We ran GGA-PBE on AlNi₂Sb (P4mm) (ε_biax = +1.5% in the (100) plane) and found that its density of states within about 0.2 eV of the Fermi energy is 0.411 states/eV per atom, its avg. Fermi velocity v_F is 4.904 10⁵ m/s and its mean in-plane stress (negative in compression) is 1.182 GPa.
When silver monoxide (P4₂/mmc) is calculated with RPBE, the Θ_D (elastic) is 177.8 K.
When tetragonal sodium niobium oxide (P4/mbm) is calculated with WC (remark: doubtful), the hole eff. mass (directional harmonic avg.) is 1.650 m_0.
When Sr6SiGeO2 (Imm2) is calculated with GGA-PBEsol, the formation energy per atom is -1.44 eV/atom.